Simulation summary

formula  symmetry  system  method  remark  result
parallel-plate capacitor of wurtzite-type Zn0.67Mg0.33O(0001) with both Cu(111) plates grounded  -  sharp-interface monodomain model, 8 cation planes, ordered supercell with zigzag minority-cation chains, Cu (fcc, Fm-3m) strained to the film's in-plane cell  r²SCAN+rVV10  not checked against measurements; a band edge is near the Fermi level in r2SCAN+rVV10, so carriers may spill into the film  bulk-normalized out-of-plane polarization at the film's midplane 101 %
CH3CH2OH* → CH2CH2OH* + H* on EtCp-precovered Mo(110) (2.3 EtCp/nm²)  -  simulation cell of 1.75 nm² in the surface plane  RPBE//rev-vdW-DF2  the reactant is unbound in this method, so this means little  activation barrier relative to the adsorbed reactant 1.38 eV
bare monoclinic HfO2(-111)  -  reaction N2H4 → NHNH2* + H* (dissociative adsorption), periodic cell with a 1.31 nm² cross section  r²SCAN+rVV10  so low a frequency is only rough  lower bound on the magnitude of the unstable-mode frequency at the transition state 180 cm-1
zinc blende SeZn  -  Au substituting for Zn (AuZn), ground-state structure at each charge state q  HSE06  not checked against measurements  (+/0) CTL above the VBM 0.12 eV; pressure dependence of the (+1/0) level above E_V, d(E_T − E_V)/dP -14 meV/GPa; pressure dependence of the (+1/0) level depth below E_C, d(E_C − E_T)/dP 86 meV/GPa
amorphous InGaZnO4 with 6.9 OH/nm²  -  band of the antisymmetric C-H stretch of CH3 bonded to Si (the higher in wavenumber of 2 such; 3 modes per cell) at the reacting site after the step O-H* + O-SiMe2(NMe2)* → (O)2SiMe2* + HNMe2 (earlier: SiMe2(NMe2)2 binds at O-H and loses NMe2 as HNMe2), lateral cell size 1.2 nm²  PBEsol  one small patch, and a learned potential made the glass; the product may have lower forms  mean bond length ⟨r⟩ of the stretching bonds 1.103 Å
gaseous Te(OH)(OtBu)⁻  -  doublet, anion of: (tert-butoxo)(hydroxo)tellurium  ωB97X-D3(BJ)  -  shortest Te–O bond length (central atom to ligand) 2.137 Å; longest center-to-ligand Te–O distance 2.170 Å; O–Te–O angle 170 deg
4H-SiC  P63mc  O on C's site next to Ti on Si's site, 4H polytype, charge -1, spin 1/2, on the hexagonal site of C and the quasi-cubic site of Si, about Cs symmetry, nucleus: Si with 4 C at 1.84 to 1.91 Å, 3.34 Å from the atom with the most spin, mean of 2 alike  HSE06  -  Voronoi spin population of the atom 0.006 electrons; spin-up minus spin-down s occupation in the atom's PAW sphere 0.002 electrons; net p-electron spin within the atom's projector augmented-wave sphere 0.001 electrons; d contribution to the site's PAW-sphere spin magnetisation 0.001 electrons
the reaction BH2OC(CH3)(CHC(CH3)(O))* → BHOC(CH3)(CHC(CH3)(O))* + H* on Rh(100)  -  -  harmonic transition-state theory on r²SCAN+rVV10//rev-vdW-DF2  the same calculation in rev-vdW-DF2 missed its lab check on barriers  base-10 logarithm of the reactive sticking coefficient at 300 °C 0.0
the gas-phase abstraction Ru(MeCp)2 + O → Ru(cyclo[C(CH2)CHCHCHCH])(MeCp) + OH  -  -  ωB97M-V//ωB97X-D3(BJ)  this method missed its lab check on activation energies; a lower saddle may exist  enthalpy of activation at 298 K (triplet pathway, from separated reactants) 6.0 kJ/mol
theta-Al2O3  -  Hf–vacancy complex (HfAl–VO), charge 0, spin 1/2, on the Al site with 6 O at a mean 1.93 Å and the O site with 3 Al at a mean 1.79 Å, about Cs symmetry, nucleus: Hf with 5 O at 2.07 to 2.27 Å, part of the defect and with the most spin  HSE06  hardly checked against measurements for such a metal; the orbital term is left out, and may be large; the isotropic part lacks core polarization  ¹⁷⁷Hf HFC principal value A_ii (lowest in magnitude) -7.22 MHz; ¹⁷⁷Hf A-tensor eigenvalue of intermediate magnitude 31.4 MHz; hafnium-177 hyperfine interaction tensor eigenvalue farthest from zero 55.8 MHz
clean Nb(110) surface after uptake of 13.0 S atoms/nm²  -  lateral cell area of 0.92 nm²  r²SCAN+rVV10  a rebuilt layer, which a real surface needn't reach; this method missed its lab check on level shifts  WF 4.12 eV; shift in work function (ΔΦ) caused by the surface modification -0.57 eV
CdTe  F-43m  under uniaxial compression along [110], all other stress components relaxed  r²SCAN  past the first instability in r2SCAN  dilatation ΔV/V_0 at an applied compressive strain of 24% -11.1 %
diamond cubic Si  -  Ga–Co complex (Ga_Si–Co_i), defect charge 0, total spin 1, approximate point group C3v  r²SCAN on HSE06 geometries  -  net unpaired spin on all cobalt atoms combined 1.64 electrons; net unpaired spin on all gallium atoms combined 0.07 electrons; net unpaired spin on all silicon atoms combined 0.29 electrons
fluorine atom replacing tellurium in a free-standing GaTe monolayer  -  -  rev-vdW-DF2  such values missed their lab check  (+/0) CTL above the VBM 0.70 eV; (+/0) CTL below the CBM 0.75 eV; CTL (+1/0) w.r.t. vacuum -4.80 eV
clean Cu(111)  -  surface Cu atom (bonded to 9 Cu, and to N of the adsorbate; 0.2 Å above the adsorbate-free surface's top heavy atom; one of 2 alike) beside the adsorbed product of the step Ta(NMe2)5 → Ta(NMe2)4* + NMe2*, 1.14 nm⁻² coverage  r²SCAN on r²SCAN+rVV10 geometries  the product may have lower forms  ground-state partial charge on Cu from Bader analysis 0.17 e; atoms-in-molecules (AIM) charge on Cu with the core vacancy present and its charge counted 0.67 e
clean Ir(111)  -  Cl atom (in Cl3W; bonded to W, and to Ir of the surface; one of 2 alike) of the adsorbed product of the step WCl4* → WCl3* + Cl* (earlier: WCl5 dissociates at its bond to Cl), 0.98 nm⁻² coverage  r²SCAN ΔSCF on r²SCAN+rVV10 geometries  not checked against measurements; the product may have lower forms  ΔBE(Cl 2p3/2) vs. Cl bonded to H in HCl(g) (adsorbate-free surface work function Φ added) -3.09 eV; Cl 2p3/2 BE shift, initial-state part (adsorbate-free surface WF added, reference: Cl bonded to H in gas-phase HCl) 1.31 eV; Cl 2p3/2 BE shift due to final-state effects, referenced to Cl bound to H in HCl vapor (WF of the adsorbate-free surface added to the BE) -4.40 eV